Computed values

According to DFT (LDA), RhCo(100) surface in I41/amd (3.6 Å thick layer) has a DOS within ~0.2 eV of E_F of 1.927 states/eV per atom, a DOS spin polarization near E_F of -23.15 % and a largest local magnetic moment (spin contribution) of 1.879 μB. According to DFT-PBEsol, a neutral Ag vacancy (9-fold site) in Sc3Ag4Ge2 in P31m (27-atom cell) has a DOS within ~0.4 eV of E_F of 0.529 states/eV per atom. At the PET-OMAD-S (machine-learned potential) level, V5Ge in Cmmm shows an E_f of -0.2 eV/atom. At the DFT-HSE06 level, TaH2 in Fm-3m shows a DOS within ~0.2 eV of E_F of 0.304 states/eV per atom and a mean Fermi velocity ⟨v_F⟩ of 6.261 10⁵ m/s. At the DFT-PBEsol level, a neutral bismuth antisite on the zirconium site in ZrBi in P213 (supercell size: 32 atoms) shows a DOS within ~0.4 eV of E_F of 0.520 states/eV per atom. According to DFT-HSE06, a thin (110)-oriented layer of Sr4Mg3Zn2 (with a thickness of about 8 Å, orientation given in the ordered crystal's own axes) has an E_vac − E_F of 2.6 eV. According to DFT-PBEsol, the (100) surface of ZrPt8 in I4/mmm (8.4 Å film) has a calculated VBM–CBM gap of 0.0 eV. At the optPBE-vdW level, Mn2PtNi3 in P2/m shows a magnetic moment of 1.4 μB/atom. According to r2SCAN+SOC, the (110) surface of HfZr3N4 in P4/mmm (9.1 Å film) has a calculated VBM–CBM gap of 0.0 eV. According to DFT-HSE06, a neutral fluorine self-interstitial in HgMnF6 in R-3 (supercell size: 32 atoms) (remark: doubtful) has a calculated largest gap near E_F of 3.360 eV, a calculated HOMO-LUMO gap of 3.360 eV, a net spin magnetisation per cell of 11 μB and a largest local magnetic moment (spin contribution) of 2.886 μB. At the DFT-r2SCAN level, manganese on the scandium site (15-fold site) in Sc2CuGe2 in C2/m (1 in every 12 substituted) shows an a-axis length of 10.01 Å, a unit-cell parameter b of 4.057 Å, a cell length c of 9.629 Å, a ⟨d⟩ from the doped site to its 15 NNs of 3.167 Å and a relative change in mean atomic volume of -0.884 %. At the DFT-HSE06 level, LaAgPb in P63mc (remark: doubtful: it includes the strain energy of another functional's geometry) shows an E_f of -0.6 eV/atom. At the DFT-HSE06 level, a neutral O interstitial in La3Co2Sn7 in P2/m (24-atom cell, from the pure elements) (remark: doubtful: it includes the strain energy of another functional's geometry) shows a formation enthalpy of -3.2 eV. According to r2SCAN+rVV10, zinc on the indium site in pyrochlore In2Si2O7 (1 in every 8 substituted) has a net spin magnetisation per cell of 1 μB and a largest local magnetic moment (spin contribution) of 0.099 μB. According to DFT-r2SCAN, a neutral O vacancy (next to 4 Sc) in Sc2Ir2O7 in Fd-3m (44-atom cell) has a mean radial shift ⟨Δr⟩ of the defect's first neighbours (negative if inward) of 0.172 Å and a maximum host-atom displacement Δr_max of 0.261 Å. According to HSE12s, KLiCrO4(100) surface in I-4 (5.5 Å thick layer) has an electron affinity (EA) of 2.2 eV. According to DFT-HSE06, Li4Ga4S4TeSe3 in P1 has an average bond length from Se to its 4 closest atoms of 2.496 Å. At the PBEsol+DMFT level, Nb2Ir2GaBi in I-42d shows a highest long-lived on-site d-electron moment in the paramagnetic (PM) phase of 0.000 μB and a maximum instantaneous local moment of a d shell of 1.699 μB. According to rVV10, a neutral sulfur antisite on the molybdenum site (site 2 of 2) in VMo2NbS8 in Cm (supercell size: 24 atoms) has a DOS within ~0.4 eV of E_F of 0.471 states/eV per atom. At the DFT-PBEsol level, CaHOAt(010) surface in C2/m (6.2 Å thick layer) shows a VBM depth below vacuum of 5.5 eV. At the DFT-HSE06 level, Mo substituting for Sr in SrCu2O3 in Cmmm (1 in 6) (remark: doubtful: it includes the strain energy of another functional's geometry) shows a ΔE_sub of 0.2 eV. At the MACE-MPA-0 (machine-learned potential) level, the (100) surface of Y4BiTe3 in I4/mmm (12.2 Å film) shows a surface formation energy of 0.3 J m-2. At the DFT-PBEsol level, RhAu8 in I4/mmm shows an E_f of 0.1 eV/atom. At the PET-OMat-S (machine-learned potential) level, a neutral copper antisite on the selenium site (site 2 of 2) in YScCu2O2Se2 in P4mm (32 atoms per supercell, pure elements as reference) shows a formation enthalpy of 3.0 eV. At the SCAN level, a neutral missing strontium atom in SrPd4Ag in F-43m (supercell size: 24 atoms) shows a DOS within ~0.4 eV of E_F of 0.585 states/eV per atom. According to r2SCAN+rVV10, RhPt2CuNi4 in I4/mmm has a magnetic moment of 0.6 μB/atom. According to GAM, the (0001) surface of MnPt3 in P63/mmc (6.7 Å film) has a DOS within ~0.2 eV of E_F of 0.935 states/eV per atom and a largest local magnetic moment (spin contribution) of 4.223 μB. At the DFT-HSE06 level, aluminum on the gallium site (12-fold site) in Zr3IrGa5 in P31m (1 in every 15 substituted) shows a DOS within ~0.4 eV of E_F of 0.326 states/eV per atom. According to PET-OMat-S (machine-learned potential), CoAg3Cu2(11-20) surface in P3m1 (5.4 Å thick layer) has a surface formation energy of 1.0 J m-2. According to r2SCAN+rVV10, NaLiReI6 in P312 (remark: not the ground state) has a hole conductivity effective mass (directional harmonic mean) of 1.301 m_0, a largest local magnetic moment (spin contribution) of 2.321 μB and an energy of mixing ΔE_mix (reference states: Li2ReI6 and Na2ReI6, both in space group P-31m) of 4.019 meV atom⁻¹. At the vdW-DF-C09 level, AuAg4 in R-3m shows a calculated VBM–CBM gap of 0.0 eV. At the DFT-r2SCAN level, the (101) surface of Cu2SiSe4 in I-42m (4.7 Å film) shows an E_vac − E_F of 5.8 eV.